Computed values

| crystal | space group | case | theory | remark | first plasmon energy E<sub>p</sub> (best-conducting or mean polarisation) [eV] |
|---|---|---|---|---|---|
| Ir<sub>3</sub>TiB | Pm-3m | - | r2SCAN, for the best-conducting or the mean polarisation | - | 11.08 |
| Nb<sub>2</sub>PbCCl<sub>2</sub> | P-3m1 | - | r2SCAN+rVV10, for the best-conducting or the mean polarisation | - | 8.65 |
| InZr<sub>2</sub>C MAX phase | - | wavelength: 500, thickness: 10 | PBE, for the best-conducting or the mean polarisation | - | 14.90 |
| Al<sub>2</sub>BaSi<sub>2</sub> | I4/mmm | - | r2SCAN, for the best-conducting or the mean polarisation | - | 12.53 |
| Zr<sub>5</sub>Li<sub>2</sub>S<sub>8</sub> | C2/m | - | r2SCAN, for the best-conducting or the mean polarisation | - | 2.21 |
| LiBiSb2 | P-3m1 | - | r2SCAN, for the best-conducting or the mean polarisation | - | 5.05 |
| Bi<sub>5</sub>Hg<sub>2</sub>Li<sub>5</sub> | P4mm | wavelength: 633, thickness: 10 | PBE, for the best-conducting or the mean polarisation | - | 11.31 |
| GaAuMg | P-62m | - | r2SCAN, for the best-conducting or the mean polarisation | - | 11.12 |
| PbPdMg | F-43m | - | r2SCAN, for the best-conducting or the mean polarisation | - | 2.50 |
| Al<sub>2</sub>Pd<sub>2</sub>Sr | I4/mmm | - | r2SCAN, for the best-conducting or the mean polarisation | above a zero of ε1 at 3.65 eV that is too damped to count | 12.41 |
| Pd<sub>3</sub>Na<sub>8</sub>As | R-3m | - | r2SCAN, for the best-conducting or the mean polarisation | - | 7.88 |
| ThTe | P-6m2 | - | r2SCAN+rVV10, for the best-conducting or the mean polarisation | above a zero of ε1 at 0.20 eV that is too damped to count | 2.34 |
| Al<sub>2</sub>Ag | I4/mmm | wavelength: 633, thickness: 10 | PBEsol, for the best-conducting or the mean polarisation | - | 14.52 |
| AgY<sub>2</sub>I<sub>2</sub> | P-3m1 | wavelength: 1550, thickness: 10 | PBE, for the best-conducting or the mean polarisation | - | 1.39 |
| alpha-Ni<sub>2</sub>ThP<sub>2</sub> | - | - | r2SCAN, for the best-conducting or the mean polarisation | above a zero of ε1 at 0.78 eV that is too damped to count | 17.44 |
| GaCuHf<sub>2</sub>Sb<sub>2</sub> | P-4m2 | - | r2SCAN+rVV10, for the best-conducting or the mean polarisation | - | 16.95 |
| TiBCl | P-3m1 | - | r2SCAN+rVV10, for the best-conducting or the mean polarisation | - | 6.18 |
| Ru<sub>2</sub>YP<sub>2</sub> | I4/mmm | wavelength: 633, thickness: 10 | PBEsol, for the best-conducting or the mean polarisation | - | 20.01 |
| Sr2MgAl3 | P63/mmc | - | r2SCAN, for the best-conducting or the mean polarisation | - | 11.76 |
| CaPtN | P4/mmm | - | r2SCAN+rVV10, for the best-conducting or the mean polarisation | - | 4.08 |
| Mg<sub>6</sub>CaB<sub>2</sub> | P3m1 | wavelength: 800, thickness: 10 | PBEsol, for the best-conducting or the mean polarisation | - | 6.85 |
| ScCoSr<sub>2</sub>PO<sub>3</sub> | P4/nmm | - | r2SCAN, for the best-conducting or the mean polarisation | above a zero of ε1 at 0.93 eV that is too damped to count | 13.10 |
| BaCu6P2 | P4/mmm | - | r2SCAN+rVV10, for the best-conducting or the mean polarisation | - | 12.84 |
| Pd<sub>2</sub>MgLu | R-3m | - | r2SCAN, for the best-conducting or the mean polarisation | - | 13.07 |